- yttrium diffusion along the (10-12)[1-210] symmetric tilt grain boundary in hexagonal close-packed ruthenium: r²SCAN (remark: this method missed its lab check) activation energy including any defect formation (along [1-210]) 3.49 eV, activation energy including any defect formation (along [10-1-1]) 4.80 eV, activation energy in the easiest direction minus the bulk's -0.83 eV, activation energy in the easiest direction minus the bulk's, plus the segregation energy -2.34 eV
- Au diffusion in the Rh bulk: RPBE (remark: the same calculation in r2SCAN missed its lab check) activation energy including any defect formation 3.19 eV